Simulation summary

- MoNbPaO6 [P-31c, #163]: r2SCAN+U mean Bader basin volume (Pa) 16.1 Å³, mean Bader basin volume (Nb) 10.1 Å³, mean Bader basin volume (Mo) 13.3 Å³, mean Bader basin volume (O) 12.8 Å³
- PtCo4 [I4/m, #87]: r2SCAN mean Bader basin volume (Co) 10.5 Å³, mean Bader basin volume (Pt) 17.3 Å³
- Ag5Mg5Ca2 [Pmmm, #47]: r2SCAN mean Bader basin volume (Ca) 16.5 Å³, mean Bader basin volume (Mg) 10.4 Å³, mean Bader basin volume (Ag) 36.5 Å³
- AgCo3La6 [P21/m, #11]: r2SCAN mean Bader basin volume (La) 28.0 Å³, mean Bader basin volume (Co) 25.8 Å³, mean Bader basin volume (Ag) 35.0 Å³
- NbO2F [Imma]: r2SCAN mean Bader basin volume (Nb) 9.2 Å³, mean Bader basin volume (O) 16.6 Å³, mean Bader basin volume (F) 15.1 Å³
- CeNaCl4 [P-1, #2]: r2SCAN+U mean Bader basin volume (Na) 9.9 Å³, mean Bader basin volume (Ce) 19.9 Å³, mean Bader basin volume (Cl) 33.3 Å³
- Y6Si2AsS3 [C2/m]: r2SCAN mean Bader basin volume (Y) 15.7 Å³, mean Bader basin volume (Si) 33.0 Å³, mean Bader basin volume (As) 32.4 Å³, mean Bader basin volume (S) 29.1 Å³
- NaBaAsS3 [P21/c]: r2SCAN+rVV10 mean Bader basin volume (Na) 10.1 Å³, mean Bader basin volume (Ba) 26.5 Å³, mean Bader basin volume (As) 21.2 Å³, mean Bader basin volume (S) 32.5 Å³
- In3IrSc4 [P4/mmm, #123]: r2SCAN mean Bader basin volume (Sc) 12.6 Å³, mean Bader basin volume (Ir) 26.4 Å³, mean Bader basin volume (In) 30.1 Å³
- U3MgTl4Te8 [R-3m, #166]: r2SCAN+rVV10 mean Bader basin volume (Tl) 32.3 Å³, mean Bader basin volume (Mg) 7.3 Å³, mean Bader basin volume (U) 23.9 Å³, mean Bader basin volume (Te) 43.0 Å³
- beta-GaNaO2: r2SCAN mean Bader basin volume (Na) 8.7 Å³, mean Bader basin volume (Ga) 9.1 Å³, mean Bader basin volume (O) 17.3 Å³
- Pd14FeCr [P4/mmm, #123]: r2SCAN mean Bader basin volume (Cr) 10.4 Å³, mean Bader basin volume (Fe) 10.6 Å³, mean Bader basin volume (Pd) 15.4 Å³
- Sn3Np [Pm-3m, #221]: r2SCAN mean Bader basin volume (Np) 22.9 Å³, mean Bader basin volume (Sn) 26.6 Å³
- CaPd2P2 [P4/mmm]: r2SCAN mean Bader basin volume (Ca) 12.9 Å³, mean Bader basin volume (Pd) 17.9 Å³, mean Bader basin volume (P) 17.8 Å³
- IrSe2 [Pnma, #62]: r2SCAN mean Bader basin volume (Ir) 17.6 Å³, mean Bader basin volume (Se) 21.0 Å³
- Mo3WTe6Se2 [P3m1, #156]: r2SCAN+rVV10 mean Bader basin volume (W) 16.5 Å³, mean Bader basin volume (Mo) 15.5 Å³, mean Bader basin volume (Te) 29.5 Å³, mean Bader basin volume (Se) 26.0 Å³
- RuZrC [P-62m, #189]: r2SCAN mean Bader basin volume (Zr) 11.7 Å³, mean Bader basin volume (Ru) 15.0 Å³, mean Bader basin volume (C) 11.2 Å³
- Li3Co3FeO8 [C2/m]: r2SCAN+U mean Bader basin volume (Li) 2.9 Å³, mean Bader basin volume (Co) 7.0 Å³, mean Bader basin volume (Fe) 6.6 Å³, mean Bader basin volume (O) 11.5 Å³
- In2Zr9Sc [P4/mmm, #123]: r2SCAN mean Bader basin volume (Sc) 13.4 Å³, mean Bader basin volume (Zr) 22.4 Å³, mean Bader basin volume (In) 28.9 Å³
- AlGa4Zn3Ba2 [P-4m2, #115]: r2SCAN mean Bader basin volume (Ba) 26.0 Å³, mean Bader basin volume (Zn) 19.4 Å³, mean Bader basin volume (Ga) 23.5 Å³, mean Bader basin volume (Al) 15.7 Å³
- N2H6AsF5 [Ama2, #40]: r2SCAN+rVV10 mean Bader basin volume (As) 14.6 Å³, mean Bader basin volume (N) 12.1 Å³, mean Bader basin volume (H) 1.8 Å³, mean Bader basin volume (F) 15.0 Å³
- GaZnBa2N [P21/m, #11]: r2SCAN+rVV10 mean Bader basin volume (Ba) 29.1 Å³, mean Bader basin volume (Zn) 21.9 Å³, mean Bader basin volume (Ga) 36.8 Å³, mean Bader basin volume (N) 18.1 Å³
- YAtCl2 [C2/m, #12]: r2SCAN+rVV10 mean Bader basin volume (Y) 14.8 Å³, mean Bader basin volume (At) 56.1 Å³, mean Bader basin volume (Cl) 34.1 Å³
- HfPd3 [Pm-3m]: r2SCAN mean Bader basin volume (Hf) 12.4 Å³, mean Bader basin volume (Pd) 16.9 Å³